DFT results

DFT (r2SCAN) gives Sc4TiTaMo4C10 in P-3m1 a formation energy from the elements of -0.55 eV/atom.
r2SCAN+rVV10 predicts that BaGe2Te3Se2 in Fd-3m has a formation energy from the elements of -0.66 eV/atom.
DFT (r2SCAN) predicts that NaY2InS4 in R-3m has a formation energy from the elements of -1.89 eV/atom.
DFT (r2SCAN) gives Ta6Si5 in Ibam a formation energy from the elements of -0.52 eV/atom.
r2SCAN+U gives VOF in P21/m a formation energy from the elements of -2.82 eV/atom.
r2SCAN+U gives NiCr2O7 in P-1 a formation energy from the elements of -1.53 eV/atom.
DFT (r2SCAN) predicts that TaWB2 in I4_1md has a formation energy from the elements of -0.64 eV/atom.
DFT (r2SCAN) predicts that wurtzite MnO in P6_3mc has a formation energy from the elements of -1.90 eV/atom. As measured, MnO (cubic, Fm-3m) has a formation enthalpy of -385 kJ/mol (298 K).
DFT (PBEsol) gives Mg3Ta5Au4 in P4/mmm a formation energy from the elements of -0.30 eV/atom.
DFT (r2SCAN) predicts that K2HgGeTe4 in I-42m has a formation energy from the elements of -0.64 eV/atom.
r2SCAN+U gives Cs3Cu5O4 in P2_1/c a formation energy from the elements of -1.02 eV/atom.
rev-vdW-DF2 gives Nb3B2C2 in R-3m a formation energy from the elements of -0.68 eV/atom.
DFT (PBEsol) predicts that LiCu2Mn6Te9 in Cm has a formation energy from the elements of 0.01 eV/atom.
DFT (r2SCAN) gives SrHfTi2O7 in I-4m2 a formation energy from the elements of -3.45 eV/atom.
r2SCAN+U predicts that Cu6TiGeTa6O22 in R-3 has a formation energy from the elements of -2.42 eV/atom.
r2SCAN+D4 predicts that LiCuTe in R-3m has a formation energy from the elements of -0.52 eV/atom.
DFT (r2SCAN) predicts that NbO in Pm-3m has a formation energy from the elements of -2.22 eV/atom. Measurements on NbO (Pm-3m) find a formation enthalpy of -418.2 kJ/mol, or -2.1672 eV/atom (298 K).
DFT (r2SCAN) predicts that ScAl5N5 in P3m1 has a formation energy from the elements of -1.53 eV/atom.
r2SCAN+U gives CdV2O6 in Pbcn a formation energy from the elements of -2.16 eV/atom.
DFT (r2SCAN) gives ScTi4N5 in Immm a formation energy from the elements of -1.98 eV/atom.
r2SCAN+rVV10 predicts that Bi2O5 in C2/c has a formation energy from the elements of -0.80 eV/atom.
r2SCAN+rVV10 gives SbNOF8 in P1 (nonmagnetic calculation) a formation energy from the elements of -1.64 eV/atom.
DFT (r2SCAN) predicts that Pb3HgTi4O12 in I4mm has a formation energy from the elements of -2.42 eV/atom.
DFT (r2SCAN) predicts that AcPaO4 in R-3m has a formation energy from the elements of -3.94 eV/atom.